Relaxed structures from a DFT study of the reaction Sn-O + CH3OH → Sn-OCH3 + H-O of one molecule with one Sn-O bond in amorphous SnO2

They can include metastable forms, forms that only their symmetry keeps from distorting, and reference structures, such as a clean host or a free molecule. Many lattices were held, and may come from another functional. Learned potentials proposed many of the starting structures, and made any amorphous part.

A cell of the film after the reaction (1 C, 4 H, 71 O and 35 Sn atoms), relaxed in r2SCAN+rVV10:
111
Lattice="11.0548 -0.0293 0.2936 -0.033 10.9348 0.0089 0.2999 0.0115 10.9934" pbc="T T T"
O 2.61 1.526 0.22
Sn 0.105 5.794 0.158
O 4.954 3.223 0.365
O 10.592 10.635 0.481
Sn 2.846 3.534 0.657
Sn 3.454 10.576 0.804
O 6.124 6.296 0.913
Sn 3.068 7.229 0.877
Sn 0.297 8.999 0.881
O 7.855 3.117 1.13
O 0.941 4.196 1.106
Sn 6.172 1.722 1.155
O 3.709 5.288 1.357
O 4.412 8.831 1.415
Sn 7.951 7.068 1.457
O 0.948 7.13 1.576
O 7.707 0.581 1.73
O 9.575 5.872 1.681
O 9.213 8.657 1.672
Sn 9.419 1.881 1.898
O 1.757 10.296 1.895
O 4.549 0.803 2.165
O 0.39 1.801 2.176
Sn 5.655 4.828 2.154
O 6.865 8.379 2.612
O 2.764 3.118 2.701
O 5.804 2.951 2.829
O 7.472 5.497 2.906
Sn 8.159 9.892 2.85
O 2.929 7.635 2.969
Sn 0.773 3.597 3.071
O 9.613 0.305 3.236
O 9.76 3.477 3.226
Sn 0.539 0.114 3.311
Sn 4.95 8.114 3.264
O 11.093 9.032 3.453
O 5.073 6.094 3.599
Sn 4.15 1.955 3.678
O 0.332 5.517 3.717
Sn 1.081 7.401 3.69
Sn 9.28 5.36 3.774
O 4.738 9.849 4.068
O 2.321 0.828 4.243
O 8.991 7.21 4.524
H 2.767 9.795 4.525
O 7.518 10.354 4.698
H 1.71 2.202 4.775
O 4.367 3.559 4.915
O 1.032 2.898 4.971
C 2.415 10.628 5.139
O 3.126 6.488 5.265
O 4.942 1.11 5.374
O 8.323 2.053 5.397
O 5.982 7.967 5.439
Sn 4.766 5.464 5.52
O 10.799 0.404 5.605
O 0.98 8.056 5.569
H 1.453 10.401 5.603
O 9.428 4.808 5.828
O 6.785 5.34 5.827
Sn 5.724 10.062 5.755
H 3.121 10.852 5.911
Sn 7.76 7.245 6.073
Sn 8.73 0.25 6.172
Sn 7.893 3.637 6.406
Sn 2.769 8.019 6.407
Sn 4.399 2.524 6.697
Sn 0.465 1.736 6.788
O 8.356 9.128 6.796
O 4.14 9.464 6.911
O 6.783 0.31 7.117
O 2.609 1.697 7.116
O 3.797 4.444 7.088
O 6.204 3.251 7.353
O 0.615 3.503 7.572
O 9.643 1.076 7.825
Sn 10.476 4.996 7.771
O 1.204 6.089 7.842
O 9.777 6.876 7.777
O 3.823 7.047 7.852
O 7.143 7.059 8.032
O 8.906 3.741 8.143
O 1.942 8.886 8.069
Sn 0.28 7.863 8.366
O 0.878 0.809 8.636
Sn 2.953 5.349 8.647
O 4.74 1.815 8.682
Sn 8.158 8.733 8.79
O 10.134 9.377 8.768
Sn 3.942 8.821 8.941
O 6.015 9.293 8.857
Sn 6.362 0.318 9.126
Sn 2.68 1.453 9.202
Sn 5.827 3.457 9.372
O 4.875 5.161 9.382
O 2.74 3.518 9.61
O 3.628 10.646 9.604
Sn 10.144 0.244 9.726
O 8.156 10.542 9.738
O 7.248 2.087 9.816
Sn 6.331 6.517 9.85
O 7.309 4.745 9.935
O 10.357 4.872 10.001
Sn 8.859 3.507 10.194
O 4.665 7.523 10.274
O 2.298 6.062 10.412
O 7.988 7.594 10.455
O 11.047 7.606 10.624
O 10.063 2.012 10.804
O 2.504 8.833 10.899
O 5.688 0.285 10.99

A cell of the film after the gas was taken out (70 O and 35 Sn atoms), relaxed in r2SCAN+rVV10:
105
Lattice="11.0548 -0.0293 0.2936 -0.033 10.9348 0.0089 0.2999 0.0115 10.9934" pbc="T T T"
Sn 0.078 5.772 0.109
O 2.672 1.517 0.287
O 4.952 3.232 0.323
O 2.059 9.161 0.536
O 10.468 10.651 0.512
Sn 2.834 3.585 0.596
O 6.051 6.367 0.931
Sn 2.987 7.3 0.878
Sn 0.06 8.949 0.883
Sn 3.531 10.651 1.019
O 7.88 3.093 1.125
O 0.922 4.19 1.071
Sn 6.236 1.767 1.19
O 3.696 5.334 1.251
Sn 7.868 7.077 1.517
O 4.423 8.867 1.527
O 9.495 5.842 1.582
O 0.812 7.085 1.569
O 7.798 0.552 1.654
Sn 9.49 1.783 1.821
O 9.16 8.62 1.818
O 0.4 1.703 2.022
Sn 5.573 4.845 2.124
O 4.954 0.618 2.349
O 2.79 3.209 2.626
O 6.789 8.443 2.686
O 5.685 2.991 2.802
O 7.435 5.505 2.902
O 2.918 7.435 2.902
O 0.438 9.268 2.916
Sn 8.114 9.952 2.914
O 2.575 0.311 2.99
Sn 0.795 3.468 3.064
O 9.793 3.427 3.186
Sn 4.871 8.066 3.344
O 9.629 0.292 3.375
Sn 0.61 0.283 3.555
Sn 3.95 1.832 3.576
O 5.043 6.057 3.635
Sn 9.298 5.329 3.7
O 0.35 5.449 3.731
Sn 1.087 7.388 3.652
O 8.996 7.226 4.44
O 1.127 2.123 4.601
O 4.007 9.333 4.598
O 7.347 10.489 4.679
O 4.219 3.442 4.896
O 4.788 1 5.263
O 3.038 6.496 5.319
O 8.429 2.061 5.427
O 6.029 8.085 5.404
O 1.077 8.268 5.431
Sn 4.619 5.364 5.508
O 10.87 0.049 5.773
O 9.276 4.91 5.769
Sn 5.626 10.119 5.753
O 6.655 5.354 5.854
Sn 7.755 7.211 6.022
Sn 8.721 0.23 6.196
Sn 2.938 8.299 6.166
Sn 7.843 3.647 6.377
Sn 0.573 1.629 6.657
Sn 4.354 2.423 6.653
O 8.367 9.129 6.752
O 0.625 3.551 6.974
O 4.126 9.792 7.042
O 6.764 0.338 7.113
O 2.628 1.557 7.125
O 3.775 4.374 7.113
O 6.155 3.192 7.303
Sn 10.485 4.974 7.709
O 9.835 6.885 7.701
O 3.923 7.14 7.702
O 9.693 1.103 7.795
O 1.198 6.042 7.859
O 7.199 7.059 8.032
O 2.017 8.863 8.003
O 8.879 3.791 8.106
Sn 0.349 7.871 8.265
Sn 2.997 5.456 8.592
O 0.894 0.892 8.668
O 4.734 1.769 8.679
Sn 8.22 8.719 8.764
Sn 4.045 8.871 8.835
O 10.182 9.378 8.752
O 6.084 9.284 8.886
Sn 6.406 0.334 9.136
Sn 2.734 1.373 9.248
Sn 5.796 3.477 9.335
O 4.887 5.23 9.341
O 2.756 3.529 9.571
Sn 10.162 0.281 9.675
O 7.262 2.134 9.739
O 8.193 10.545 9.694
O 3.564 10.532 9.772
O 10.403 4.815 9.918
Sn 6.308 6.585 9.865
O 7.275 4.781 9.955
Sn 8.831 3.53 10.167
O 4.566 7.612 10.288
O 2.279 6.186 10.364
O 7.971 7.639 10.488
O 11.062 7.619 10.56
O 10.057 2.041 10.733
O 5.69 0.378 10.988

A cell of the film with the gas or its products, at a minimum along the reaction's path (1 C, 4 H, 71 O and 35 Sn atoms), relaxed in r2SCAN+rVV10:
111
Lattice="11.0548 -0.0293 0.2936 -0.033 10.9348 0.0089 0.2999 0.0115 10.9934" pbc="T T T"
Sn 0.066 5.855 0.05
O 2.62 1.538 0.185
O 4.909 3.194 0.286
Sn 2.865 3.644 0.505
O 2.037 9.228 0.489
Sn 0.023 9.051 0.756
O 7.754 3.038 0.859
O 6.008 6.261 0.904
Sn 2.924 7.362 0.866
Sn 3.507 10.672 0.948
O 1.003 4.3 1.03
Sn 6.175 1.822 1.325
O 3.625 5.397 1.322
Sn 9.446 1.933 1.396
O 9.409 6.077 1.486
O 0.763 7.13 1.482
Sn 7.686 7.235 1.527
O 4.349 8.875 1.579
O 9.053 8.79 1.699
O 0.123 1.51 1.948
O 7.914 0.71 1.967
O 4.87 0.659 2.321
Sn 5.426 4.989 2.346
O 2.645 3.046 2.421
O 2.446 0.323 2.812
O 9.747 3.486 2.809
O 6.701 8.485 2.815
O 0.35 9.296 2.767
O 5.538 3.093 2.887
Sn 0.715 3.417 2.903
O 7.362 5.551 2.896
O 2.749 7.474 2.903
Sn 8.134 9.945 3.047
Sn 0.566 0.218 3.543
Sn 9.26 5.328 3.481
Sn 0.856 7.392 3.539
Sn 4.615 8.178 3.483
Sn 3.769 1.75 3.568
O 0.313 5.396 3.635
O 4.97 6.181 3.877
O 9.131 7.258 4.23
O 9.599 10.752 4.297
O 4.051 9.854 4.414
O 0.497 2.111 4.486
O 7.091 10.587 4.588
O 3.152 3.145 4.821
O 4.936 1.287 5.231
O 8.163 2.175 5.32
O 3.451 7.537 5.306
O 0.805 8.195 5.322
O 9.357 4.686 5.453
O 1.332 10.849 5.465
O 6.072 8.151 5.572
Sn 5.51 10.321 5.765
O 6.886 5.614 5.899
Sn 2.47 9.197 5.856
Sn 8.517 0.338 5.984
Sn 4.931 6.411 6.012
Sn 8.059 7.361 5.952
Sn 7.764 3.771 6.316
Sn 4.251 2.78 6.403
Sn 0.817 1.617 6.504
O 8.334 9.24 6.678
O 3.866 4.779 6.767
O 9.86 6.863 7.021
O 3.967 10.027 7.008
O 6.736 0.411 7.077
O 0.718 3.495 7.087
Sn 10.647 4.994 7.075
O 2.747 1.739 7.16
O 6.014 3.429 7.196
O 9.98 0.83 7.297
O 1.383 6.122 7.293
O 4.186 7.079 7.821
O 9.028 3.919 7.916
O 1.945 8.839 7.879
O 7.122 7.126 8.053
Sn 0.309 7.715 8.068
Sn 2.93 5.455 8.446
O 0.958 0.809 8.515
O 4.729 1.806 8.65
Sn 7.951 8.839 8.704
Sn 3.925 8.885 8.694
O 10.037 9.135 8.662
O 5.933 9.408 8.729
H 8.628 6.053 8.781
Sn 6.282 0.423 9.08
Sn 2.767 1.38 9.176
O 10.633 5.789 9.198
O 7.214 2.201 9.322
Sn 5.665 3.485 9.286
Sn 10.209 0.115 9.36
O 4.701 5.193 9.441
O 8.17 10.668 9.448
O 2.672 3.552 9.458
C 9.331 6.212 9.576
O 7.149 4.776 9.747
O 3.627 10.549 9.724
Sn 8.669 3.446 9.867
Sn 6.129 6.61 9.863
H 9.388 7.249 9.871
O 2.238 6.176 10.23
O 9.802 1.835 10.314
O 4.466 7.735 10.279
H 11.098 3.488 10.424
H 9.006 5.718 10.49
O 11.264 7.769 10.484
O 7.565 7.938 10.564
O 10.414 4.032 10.858
O 5.816 0.417 11.013
O 10.729 10.704 11.272

A cell of the film with the gas or its products, at a minimum along the reaction's path (1 C, 4 H, 71 O and 35 Sn atoms), relaxed in r2SCAN+rVV10:
111
Lattice="10.6012 -0.0528 0.2385 -0.0532 11.1189 -0.2633 0.2412 -0.2624 10.9249" pbc="T T T"
O 6.06 4.241 0.214
O 10.362 8.73 0.221
Sn 0.816 7.074 0.251
O 5.159 7.192 0.418
O 2.523 2.576 0.5
Sn 4.093 3.877 0.569
O 6.626 0.374 0.743
O 2.275 9.389 0.715
O 7.78 8.874 0.871
Sn 9.721 4.237 1.059
Sn 6.846 2.322 1.265
O 4.803 9.583 1.251
O 9.679 6.361 1.373
O 0.546 0.37 1.523
O 4.983 2.687 1.841
O 7.069 6.102 1.779
O 3.841 5.364 1.926
O 0.652 3.844 2.094
Sn 6.603 10.226 2.082
Sn 1.572 1.981 2.206
O 8.473 3.046 2.161
O 1.43 6.827 2.273
Sn 8.395 7.571 2.347
Sn 5.285 6.91 2.445
Sn 3.276 9.834 2.59
O 3.188 0.701 2.661
H 9.66 4.903 3.135
Sn 2.169 5.064 3.09
O 6.718 8.434 3.095
O 9.848 8.702 3.1
O 8.526 0.073 3.164
O 6.466 1.486 3.244
O 2.805 3.159 3.243
O 3.759 7.954 3.286
Sn 10.4 10.583 3.274
O 1.504 9.568 3.475
Sn 4.473 1.943 3.645
O 5.147 10.419 3.596
H 7.956 4.921 3.683
O 0.686 1.264 3.874
C 8.962 5.26 3.879
O 9.052 6.624 4.045
Sn 0.544 7.621 4.027
O 5.596 6.314 4.313
Sn 8.081 1.678 4.407
O 0.773 5.508 4.5
H 9.502 4.77 4.703
O 4.685 3.473 4.943
O 3.152 5.554 4.861
O 7.326 3.479 5.057
Sn 3.823 7.385 5.282
O 9.962 10.675 5.311
O 4.338 1.009 5.446
O 9.593 2.417 5.579
O 1.859 7.967 5.576
Sn 5.53 10.495 5.619
Sn 5.848 4.872 5.704
O 7.361 0.374 5.806
Sn 0.706 1.222 5.927
O 1.985 2.802 5.867
H 9.251 7.262 6.034
O 10.028 7.851 6.016
O 4.313 9.053 6.148
Sn 1.715 4.8 6.282
Sn 8.708 4.09 6.386
O 7.102 9.048 6.494
O 2.022 -0.123 6.57
O 7.491 5.755 6.575
Sn 4.02 2.543 6.696
O 5.006 6.454 6.77
Sn 8.639 10.443 6.815
O 10.266 5.204 6.993
O 5.908 3.174 7.239
O 3.535 4.409 7.224
Sn 0.773 7.992 7.411
O 2.125 6.395 7.55
O 5.082 0.041 7.746
O 10.115 0.861 7.777
Sn 6.524 7.564 7.769
Sn 2.98 10.851 7.995
O 9.615 9.158 8.104
O 0.963 3.659 8.154
O 3.219 1.805 8.324
O 8.563 3.507 8.272
O 7.773 0.427 8.585
Sn 3.816 5.836 8.646
O 1.854 9.194 8.645
O 4.756 7.672 8.806
Sn 10.175 4.929 9.042
O 5.934 5.249 9.009
Sn 6.662 3.244 9.089
O 10.579 6.877 9.225
O 7.905 7.032 9.237
O 6.819 9.246 9.314
Sn 6.033 -0.031 9.608
O 1.617 0.564 9.614
Sn 9.435 1.208 9.583
Sn 1.934 2.694 9.621
O 4.105 10.319 9.713
O 3.454 4.193 9.829
Sn 8.78 8.83 9.943
O 5.452 1.876 9.958
O 2.858 6.868 10.281
O 7.986 2.255 10.416
O 9.642 10.656 10.358
O 8.742 4.769 10.473
O 0.854 4.868 10.523
Sn 1.073 10.155 10.503
Sn 4.164 8.457 10.559
O 10.61 2.434 10.68
Sn 7.005 5.873 10.67

A cell of the film after the reaction (1 C, 4 H, 71 O and 35 Sn atoms), relaxed in r2SCAN+rVV10:
111
Lattice="10.6012 -0.0528 0.2385 -0.0532 11.1189 -0.2633 0.2412 -0.2624 10.9249" pbc="T T T"
O 6.052 4.259 0.275
Sn 0.808 7.085 0.299
O 10.345 8.733 0.253
O 5.143 7.208 0.481
O 2.491 2.625 0.561
Sn 4.08 3.903 0.618
O 6.614 0.398 0.786
O 2.257 9.404 0.771
O 7.761 8.915 0.905
Sn 9.722 4.261 1.126
Sn 6.826 2.348 1.302
O 4.791 9.61 1.304
O 9.685 6.364 1.44
O 0.528 0.392 1.578
O 7.069 6.142 1.823
O 4.964 2.705 1.889
O 3.833 5.379 1.984
Sn 6.587 10.259 2.139
O 8.463 3.046 2.198
O 0.603 3.865 2.19
Sn 1.551 2.004 2.26
O 1.445 6.849 2.315
Sn 8.403 7.623 2.359
Sn 5.286 6.923 2.512
Sn 3.266 9.854 2.646
O 3.175 0.72 2.698
H 8.595 4.935 3.044
Sn 2.149 5.078 3.137
O 6.722 8.458 3.142
O 9.887 8.732 3.083
O 8.515 0.085 3.225
O 6.448 1.49 3.286
O 2.786 3.175 3.296
O 3.759 7.974 3.338
Sn 10.397 10.607 3.335
O 1.506 9.594 3.55
Sn 4.455 1.958 3.69
O 5.131 10.43 3.652
O 0.689 1.279 3.934
C 8.721 5.376 4.027
O 9.109 6.701 4.038
Sn 0.539 7.63 4.058
H 7.727 5.339 4.427
O 5.577 6.32 4.388
Sn 8.062 1.692 4.458
H 9.52 4.766 4.484
O 0.739 5.506 4.535
O 3.127 5.572 4.908
O 4.66 3.478 4.994
O 7.302 3.474 5.12
Sn 3.81 7.403 5.33
O 9.94 10.704 5.365
O 4.31 1.018 5.489
O 9.589 2.451 5.613
O 1.847 7.967 5.621
Sn 5.508 10.514 5.674
Sn 5.788 4.868 5.811
O 7.339 0.393 5.86
O 1.967 2.82 5.923
Sn 0.686 1.245 5.984
O 10.027 7.896 6.048
H 9.232 7.334 6.071
O 4.301 9.066 6.209
Sn 1.697 4.822 6.323
Sn 8.709 4.132 6.397
O 7.088 9.064 6.539
O 2.002 -0.098 6.633
Sn 3.982 2.543 6.745
O 7.447 5.769 6.655
O 4.974 6.481 6.835
Sn 8.617 10.467 6.866
O 10.25 5.239 7.025
O 5.873 3.179 7.292
O 3.534 4.43 7.258
Sn 0.759 8.008 7.454
O 2.108 6.407 7.602
O 5.058 0.068 7.798
O 10.093 0.889 7.83
Sn 6.504 7.59 7.821
O 9.597 9.177 8.146
Sn 2.956 10.87 8.059
O 0.943 3.685 8.197
O 8.545 3.553 8.296
O 3.194 1.826 8.387
O 7.756 0.45 8.637
Sn 3.797 5.856 8.696
O 1.833 9.211 8.696
O 4.748 7.686 8.872
Sn 6.653 3.263 9.13
Sn 10.143 4.942 9.083
O 5.913 5.256 9.066
O 10.555 6.887 9.26
O 7.882 7.051 9.29
O 6.804 9.27 9.35
Sn 9.423 1.222 9.64
Sn 6.015 -0.009 9.66
O 1.601 0.583 9.682
Sn 1.909 2.727 9.675
O 4.09 10.336 9.768
O 3.44 4.213 9.874
O 5.439 1.902 10.011
Sn 8.765 8.847 9.98
O 2.843 6.888 10.328
O 9.628 10.669 10.409
O 7.973 2.281 10.452
O 8.731 4.791 10.534
O 0.846 4.879 10.57
Sn 4.151 8.473 10.621
Sn 1.055 10.167 10.562
O 10.594 2.455 10.734
Sn 6.985 5.889 10.72

A cell of the film after the gas was taken out (70 O and 35 Sn atoms), relaxed in r2SCAN+rVV10:
105
Lattice="10.6012 -0.0528 0.2385 -0.0532 11.1189 -0.2633 0.2412 -0.2624 10.9249" pbc="T T T"
O 5.069 7.108 0.436
O 2.477 2.515 0.524
O 5.991 4.241 0.553
Sn 0.926 7 0.616
O 6.712 0.406 0.692
Sn 4.008 3.887 0.708
O 10.465 8.599 0.697
O 7.789 8.771 0.698
O 2.374 9.434 0.752
Sn 6.774 2.391 1.208
Sn 9.667 4.22 1.174
O 4.88 9.577 1.199
O 0.487 0.3 1.504
O 4.807 2.352 1.673
O 7.064 6.142 1.796
O 9.771 6.147 1.959
Sn 6.669 10.211 2.001
O 0.637 3.797 2.103
O 3.671 5.329 2.082
Sn 1.541 1.901 2.2
O 8.479 2.955 2.18
Sn 8.432 7.585 2.214
Sn 5.246 6.864 2.449
O 1.461 6.808 2.649
Sn 3.368 9.859 2.569
O 3.114 0.673 2.807
O 6.78 8.428 3.035
O 8.437 0.081 3.13
Sn 10.271 10.561 3.234
O 6.475 1.751 3.27
O 2.756 3.088 3.292
Sn 1.909 4.902 3.305
O 3.812 8.026 3.339
O 9.7 8.603 3.374
O 1.489 9.678 3.39
O 5.248 10.49 3.541
Sn 4.478 1.978 3.64
O 0.493 1.313 3.817
Sn 0.782 7.978 4.209
Sn 8.148 1.888 4.331
O 5.44 6.239 4.314
O 7.668 3.885 4.728
O 0.365 4.793 4.743
O 4.685 3.561 4.925
O 2.742 5.635 4.982
Sn 3.899 7.262 5.326
O 10.023 10.667 5.301
O 4.388 1.018 5.428
Sn 5.651 10.533 5.574
O 9.54 2.443 5.72
Sn 6.063 4.814 5.659
O 2.15 8.186 5.716
O 7.408 0.567 5.761
Sn 0.681 1.234 5.903
O 2.017 2.737 5.958
O 10.199 7.703 5.96
Sn 9.108 4.501 6.052
O 4.852 8.763 6.181
O 7.596 5.936 6.353
O 7.247 9.23 6.37
Sn 1.634 4.708 6.505
O 2.033 -0.109 6.567
Sn 4.036 2.53 6.693
O 5.023 6.247 6.815
Sn 8.674 10.604 6.787
O 6.007 3.108 7.038
O 10.379 5.52 7.231
O 3.468 4.324 7.348
Sn 0.71 7.94 7.406
Sn 6.398 7.741 7.529
O 5.043 -0.018 7.693
O 2.092 6.382 7.716
O 10.159 0.892 7.846
O 9.59 9.21 7.97
Sn 2.902 10.861 8.038
O 8.591 3.868 8.085
O 0.867 3.706 8.275
O 3.239 1.79 8.374
O 7.784 0.563 8.598
Sn 3.809 5.758 8.725
O 1.8 9.155 8.7
Sn 6.85 3.125 8.848
O 4.743 7.575 8.825
O 5.84 4.931 9.119
Sn 10.047 5.056 9.142
O 7.633 6.938 9.091
O 6.802 9.266 9.139
O 10.301 7.125 9.338
Sn 6.028 -0.019 9.551
Sn 1.909 2.653 9.648
O 1.538 0.511 9.674
Sn 9.505 1.097 9.715
Sn 8.736 8.612 9.712
O 4.112 10.31 9.687
O 5.585 1.917 9.851
O 3.318 4.207 9.981
O 9.642 10.419 10.33
O 8.101 2.393 10.397
O 2.821 6.864 10.411
Sn 4.165 8.438 10.54
Sn 1.042 9.994 10.543
O 0.714 5.001 10.617
Sn 6.876 5.779 10.644
O 8.725 4.933 10.651
O 10.627 2.42 10.782
